Calculated properties

formula, space group, case, measured, method, remark, result
K2NiF4, "I4/mmm, #139", -, "a = 4.013, c = 13.088 Å (K2NiF4 type)", DFT-r2SCAN, not the ground state, lattice constant a 4.005 Å; lattice constant c 13.02 Å; density 3.385 g/cm³; mean distance to the nearest neighbour 2.179 Å
CoCr2Se4, "C2/m, #12", (001)-plane biaxial strain: +1.5%, -, DFT-PBEsol, -, lattice constant a 12.52 Å; lattice constant b 3.651 Å; lattice constant c 6.155 Å; density 6.488 g/cm³; mean distance to the nearest neighbour 2.445 Å; shortest distance from Se to its first shell of neighbours 2.404 Å